| Crystal | System | Functional | Remark | Result |
|---|---|---|---|---|
| a-Al2O3 with OH coverage of 7.2 nm⁻² | Cl atom (bonded to Al of the surface) of reacted SiHCl3 (split into Cl2H2OSi (with OH from the slab, with no bond to the surface) and Cl (on Al)), θ = 0.90 nm⁻² | HSE06 ΔSCF on r2SCAN+rVV10 geometries | not checked against measurements; one small patch, and a learned potential made the glass; the surface is metastable, as it has a lower form; other products may be lower | Cl 2p3/2 core-electron binding energy shift (ΔCEBE) relative to Cl bound to Si in an isolated SiHCl3 molecule -3.20 eV |
| θ-TaN(0001), with a full layer of NH in the places of the next N | Cl atom (in Cl3Hf; bonded to Hf; accepting an H bond from N; one of 3 alike) of the adsorbed product of the step N-H* + HfCl4 → N-HfCl3* + HCl, coverage 1.12 per nm² | PBEsol ΔSCF on r2SCAN+rVV10 geometries | not checked against measurements; an idealized termination; the slab is probably too thin, so it may be 0.4 eV off; the product may have lower forms | Cl 2p3/2 BE shift (after adding the work function of the surface without adsorbates, reference: Cl attached to Hf in HfCl4 vapor) -5.17 eV |